Computed values

- O-modified H:Si0.5Ge0.5(100)-(2×1) (1.6 O adsorbed per nm², initially one H per dimer atom), reaction H2O(g) → O(surface) + H2(g), 1.23 nm² cell: rev-vdW-DF2//r²SCAN+rVV10 (remark: r2SCAN+rVV10 missed its lab check on metals; a rebuilt layer, which a real surface needn't reach; one random arrangement of the alloy) mean reaction energy between zero coverage and this coverage -1.07 eV
- Si(110) bearing one H per top Si atom, following adsorption of 0.8 HCl per nm², reaction HCl(g) → HCl(surface, split or whole), 1.25 nm² cell: rev-vdW-DF2//r²SCAN+rVV10 (remark: r2SCAN+rVV10 missed its lab check on metals; a rebuilt layer, which a real surface needn't reach) mean reaction energy between zero coverage and this coverage -0.45 eV
- anatase TiO2(101) with 7.8 HF per nm² adsorbed on the clean surface, reaction HF(g) → HF(surface, split or whole), 1.16 nm² cell: HSE06//r²SCAN+rVV10 (remark: not checked against measurements; a rebuilt layer, which a real surface needn't reach) mean reaction energy between zero coverage and this coverage -1.04 eV, mean energy change of the reaction on going from 5.2 nm⁻² to this coverage -0.79 eV
- rearranged form of bare β-Ga2O3(010), after replacing 0.7 O per nm² by S, reaction O(surface) + 1/2 S2(g) → S(surface) + 1/2 O2(g), 1.37 nm² cell: r²SCAN+rVV10 (remark: not checked against measurements) mean reaction energy between zero coverage and this coverage 0.34 eV
- Cl-adsorbed TiN(100) (θ = 11.2 Cl/nm², initially adsorbate-free surface), reaction Cl(g) → Cl(surface), 0.71 nm² cell: RPBE//r²SCAN+rVV10 (remark: not checked against measurements; a rebuilt layer, which a real surface needn't reach) mean reaction energy between zero coverage and this coverage -2.67 eV
- surface of amorphous HfO2, initially clean, on which O atoms at an areal density of 2.5 nm⁻² have each been replaced with 2 Br, reaction O(surface) + Br2(g) → 2 Br(surface) + 1/2 O2(g), 1.20 nm² cell: HSE06//r²SCAN+rVV10 (remark: not checked against measurements; a rebuilt layer, which a real surface needn't reach; one patch of a glass that a learned potential made) mean reaction energy between zero coverage and this coverage -0.11 eV
- Cu(100) slab, initially bare, with O surface coverage of 23.7 atoms per square nanometre, reaction H2O(g) → O(surface) + H2(g), 1.01 nm² cell: r²SCAN+rVV10 (remark: this method missed its lab check; a rebuilt layer, which a real surface needn't reach; its electronic state is in doubt; r2SCAN+rVV10's magnetism here may be an artefact) mean reaction energy between zero coverage and this coverage 0.96 eV
- Al(111) slab, initially bare, with H surface coverage of 14.5 atoms per square nanometre, reaction H(g) → H(surface), 0.83 nm² cell: RPBE//r²SCAN+rVV10 (remark: r2SCAN+rVV10 missed its lab check; a rebuilt layer, which a real surface needn't reach) mean reaction energy between zero coverage and this coverage -2.09 eV
- SiO2(0001) (α-quartz, 9.7 geminal silanols per nm² as prepared) after adsorption of HF to a coverage of 5.6 per nm², reaction HF(g) → HF(surface, split or whole), 1.44 nm² cell: rev-vdW-DF2//r²SCAN+rVV10 (remark: not checked against measurements) mean reaction energy between zero coverage and this coverage -0.64 eV, mean energy change of the reaction on going from 4.2 nm⁻² to this coverage -0.49 eV
- initially bare Pt(111), after adsorbing 22.5 O per nm², reaction H2O(g) → O(surface) + H2(g), 0.80 nm² cell: rev-vdW-DF2//r²SCAN+rVV10 (remark: r2SCAN+rVV10 missed its lab check; a rebuilt layer, which a real surface needn't reach; r2SCAN+rVV10's magnetism here may be an artefact) mean reaction energy between zero coverage and this coverage 1.62 eV
- hydroxyl-terminated cubic bixbyite In2O3(111) carrying 3.4 bridging OH groups per nm², after 3.4 OH groups per nm² were each replaced by one Br, reaction OH(surface) + 1/2 Br2(g) → Br(surface) + 1/2 O2(g) + 1/2 H2(g), 1.78 nm² cell: rev-vdW-DF2//r²SCAN+rVV10 (remark: not checked against measurements) mean reaction energy between zero coverage and this coverage 1.19 eV
- initially bare Ag(111), after adsorbing 10.4 Cl per nm², reaction Cl(g) → Cl(surface), 0.86 nm² cell: r²SCAN+rVV10 (remark: this method missed its lab check; a rebuilt layer, which a real surface needn't reach) mean reaction energy between zero coverage and this coverage -2.91 eV
- Cl/O/Mo(110) (3.6 Cl nm⁻² adsorbed after ½ ML O in threefold hollows with 2×1 order), reaction 1/2 Cl2(g) → Cl(surface), 1.12 nm² cell: r²SCAN+rVV10 (remark: this method missed its lab check; a rebuilt layer, which a real surface needn't reach) mean reaction energy between zero coverage and this coverage -2.68 eV
- Ni(100) slab, initially bare, with S surface coverage of 16.7 atoms per square nanometre, reaction H2S(g) → S(surface) + H2(g), 0.96 nm² cell: r²SCAN+rVV10 (remark: this method missed its lab check; a rebuilt layer, which a real surface needn't reach; its electronic state is in doubt) mean reaction energy between zero coverage and this coverage -1.53 eV
- germanium (100) surface, initially bare with p(2×2) buckled dimers, after adsorption of 4.7 × 10¹⁴ HBr molecules/cm², reaction HBr(g) → HBr(surface, split or whole), 1.28 nm² cell: rev-vdW-DF2//r²SCAN+rVV10 (remark: r2SCAN+rVV10 missed its lab check on metals; a rebuilt layer, which a real surface needn't reach) mean reaction energy between zero coverage and this coverage -1.37 eV, mean energy change of the reaction on going from 3.1 nm⁻² to this coverage -0.55 eV
- β-Si3N4(0001) with 6.0 NH2 and 6.0 NH per nm², in which Br has replaced 2.0 NH2 per nm², reaction NH2(surface) + HBr(g) → Br(surface) + NH3(g), 1.50 nm² cell: r²SCAN+rVV10 (remark: not checked against measurements) mean reaction energy between zero coverage and this coverage -0.44 eV, mean energy change of the reaction on going from 0.7 nm⁻² to this coverage -0.45 eV